Calculated properties

- tetragonal ScAuSn5 [#123], lattice fixed to that of ScAuIn5: HSE06 calculated bandgap 0.00 eV
- tetragonal Nb6MoPd [#139]: MACE-MPA-0 (machine-learned potential) B_0 209 GPa
- MgHg4STe4 [I-4m2]: r²SCAN shear modulus (VRH average) 12.74 GPa, modulus of elasticity (Hill average) 34.74 GPa, elastic stiffness c11 67.13 GPa, elastic stiffness c12 24.84 GPa, elastic stiffness c13 36.77 GPa, elastic stiffness c33 50.67 GPa
- cubic WRu [#221]: r²SCAN density 15.74 g/cm³, average nearest-neighbor distance 2.692 Å, a-axis length 3.109 Å, ⟨d⟩ from the W site to its 8 NNs 2.692 Å
- monoclinic MgSbTe2Br [#12]: PBEsol aggregate shear-wave velocity V_S 1.711 km/s, Debye temperature from elastic constants 180.9 K
- rhombohedral ScGe3S6H3 [#160]: HSEsol calculated bandgap 2.06 eV
- monoclinic Hf10PdPt [#12]: vdW-DF2 formation energy per atom -0.22 eV per atom
- Nb4AgAlC2 [P-6m2]: PBEsol+DMFT maximum long-time d-shell magnetic moment in the paramagnetic phase 0.084 μB, maximum short-time (τ = 0) d-shell moment 1.697 μB, mass enhancement factor 1.079